Simulation summary

loss of NiPr$_{2}$ from YCl$_{2}$(NiPr$_{2}$) to give YCl$_{2}$ in the gas phase by B2GP-PLYP-D3(BJ)//ωB97X-D3(BJ) (remark: not checked against measurements) -> bond dissociation energy at 0 K 3.99 eV
gas-phase dissociation SbMe2(OiPr) → SbMe(OiPr) + CH3 by r²SCAN-D4//ωB97X-D3(BJ) (remark: not checked against measurements) -> bond dissociation energy at 0 K 2.28 eV
gas-phase dissociation LaCl2(OtBu) → LaCl(OtBu) + Cl by B2GP-PLYP-D3(BJ)//ωB97X-D3(BJ) (remark: not checked against measurements) -> bond dissociation energy at 0 K 5.24 eV
gas-phase dissociation SiCl3(OSiMe3) → SiCl2(OSiMe3) + Cl by CCSD(T)//ωB97X-D3(BJ) (remark: not checked against measurements) -> bond dissociation energy at 0 K 4.84 eV
gas-phase dissociation CrO2(OH)(OiPr) → CrO2(OH) + OiPr by B2GP-PLYP-D3(BJ)//ωB97X-D3(BJ) (remark: not checked against measurements; the double hybrid and the other functionals disagree; spin-contaminated) -> bond dissociation energy at 0 K 6.07 eV
the gas-phase dissociation MgCp2(OH2) → MgCp2 + H2O by ωB97M-V//ωB97X-D3(BJ) (remark: not checked against measurements) -> bond dissociation energy at 0 K 0.25 eV
gas-phase dissociation Rh(CO)(PMe3) → Rh(CO) + PMe3 by CCSD(T)//ωB97X-D3(BJ) (remark: not checked against measurements) -> bond dissociation energy at 0 K 1.91 eV
gas-phase dissociation LaEt2(OH) → LaEt2 + OH by CCSD(T)//ωB97X-D3(BJ) (remark: not checked against measurements) -> bond dissociation energy at 0 K 5.38 eV